amorphous GaZnO_x (Ga/Zn = 1/5), Zn atom (bonded to 4 O at 1.92 to 1.98 Å), quenched, defect-free, sample ID 7 by LAK on r2SCAN geometries (remark: such values missed their lab check; a learned potential made the glass) => ⁶⁷Zn quadrupole coupling constant (C_Q) -15.9 MHz